Simulation summary

Compound	Space group	Functional	Remark	Result
CsAc(SeO₄)₂	P3̄	r²SCAN	-	mean Bader charge on cesium atoms 0.92 e; mean Bader charge on actinium atoms 2.46 e; mean Bader charge on selenium atoms 2.99 e; mean Bader charge on oxygen atoms -1.17 e
Ca-Ir-Zn compound Ca₆IrZn	Amm2	r²SCAN	-	mean Bader charge on calcium atoms 1.02 e; mean Bader charge on iridium atoms -3.27 e; mean Bader charge on zinc atoms -2.83 e
Ti-Ta-Ir compound Ti₂TaIr	Ama2	r²SCAN	-	Ti–Ta nearest-neighbor distance 2.52 Å; d_NN(Ti–Ti) 2.53 Å; Ta–Ir nearest-neighbor distance 2.80 Å
gadolinium bismuth oxide (GdBiO₃)	Cm	r²SCAN	-	conduction-band density-of-states effective mass 1.1 m_0; effective conduction band density of states (300 K) 2.9e+19 cm^-3; E(next same-spin CB) − E(lowest CB) 0.15 eV; hole eff. mass 3.7 m_0; hole DOS mass m_dh 7.7 m_0; effective density of states in the valence band at 300 K 5.4e+20 cm^-3
promethium zinc phosphide (PmZn₃P₃)	P6₃/mmc	HSE06	4f levels left out	calculated band gap 0.6 eV
potassium sodium indium oxide (K₂Na₃InO₄)	Pnnm	r²SCAN shifted to the HSE06 gap	-	photon energy at which the direct absorption coefficient reaches 1 μm⁻¹ 3.53 eV; calculated absorption onset relative to the band gap 0.02 eV; photon energy at which the direct absorption coefficient reaches 10 μm⁻¹ 4.06 eV; absorption coefficient at 589 nm from direct transitions 0.00 per μm; maximum theoretical PV efficiency for a 0.5-micrometer-thick absorber (direct absorption only) 1.1 %
Pd-Cu-Au compound PdCu₃Au₄	P4/mmm	r²SCAN	-	CIE 1976 lightness 83; colour parameter a* 1; b* 9; chroma C* 9
Mg-Co compound Mg₂Co	Fddd	r²SCAN	-	d ln μ/d ln V of the magnetic moment μ 0.91; bulk modulus −V(∂P/∂V) 66.4 GPa
cesium vanadium fluoride (Cs₃VF₆)	P2₁/c	r²SCAN+U	-	E(VB) − E(VB−1) in the spin channel of the valence-band maximum 0.00 eV
CsScPo2	P63/mmc	r²SCAN shifted to the HSE06 gap+SOC	-	refractive index at 589 nm (E ⊥ c) 3.07; refractive index n_c at 589 nm 3.08
C₁₀H₁₀N₄O₂	P1̄	r²SCAN+rVV10	-	H–O nearest-neighbor distance 0.97 Å; C–H nearest-neighbor distance 1.08 Å; C–N nearest-neighbor distance 1.16 Å
V3W6Cr2	C2/m	r²SCAN	-	formation energy 0.0 eV/atom
Nd-Mg-Sn compound NdMgSn	I4/mmm	r²SCAN	-	density of states at the Fermi level with spin-orbit coupling 0.39 per eV per atom
Hf-Ta-Zn compound Hf₃TaZn₂	P4/mmm	r²SCAN	-	mean Bader charge on hafnium atoms 1.01 e; mean Bader charge on tantalum atoms -0.85 e; mean Bader charge on zinc atoms -1.10 e
magnesium manganese iron oxide (MgMn₅FeO₁₂)	P1	r²SCAN+U+rVV10	-	mean Bader charge on magnesium atoms 1.77 e; mean Bader charge on manganese atoms 1.94 e; mean Bader charge on iron atoms 1.91 e; mean Bader charge on oxygen atoms -1.12 e
palladium indium tantalum oxide (PdInTaO₆)	P4₂nm	r²SCAN shifted to the HSE06 gap	-	refractive index at 589 nm (E ⊥ c) 2.62; refractive index n_c at 589 nm 2.79